Simulation summary

When W impurity at the Σ5 (310)[001] symmetric tilt grain boundary in face-centered cubic Rh (substitutional at a Rh site 2.3 Å from the GB plane, one solute per 0.91 nm²) is calculated with r²SCAN (remark: this method missed its lab check), the segregation energy from a substitutional site in bulk Rh (negative if bound) is -0.01 eV.